Calculated properties

## SrCa2O3 (P-3m1)
DFT-LDA results
total (electronic + ionic) dielectric constant: 16.4